Simulation summary

Q: What does rev-vdW-DF2 give for Zr₂P (Cmmm, #65)?
A: The shortest P-Zr distance is 2.589 Å and the shortest Zr-Zr distance is 3.030 Å.